Task: estimate the r2SCAN meta-GGA result for a Zn atom (bonded to 4 O; 2.66 Å from the defect) at interstitial H (charge +1; as a hydroxyl; nearest metals In at 2.5 Å, Zn at 2.6 Å, In at 2.6 Å, Zn at 2.7 Å and Ga at 2.9 Å) in low-density a-InGaZnO₄ model with ρ = 5.53 g·cm⁻³ (remark: such values missed their lab check; a learned potential made the glass; includes a lasting rearrangement of the glass).
Answer: ⁶⁷Zn NMR quadrupolar coupling parameter C_Q -36.4 MHz and EFG asymmetry parameter η 0.61